ZrCl4 on the bare copper (110) surface, undissociated, 0.93 molecules/nm² by rev-vdW-DF2 => shortest adsorbate–surface Zr–Cu distance 2.78 angstrom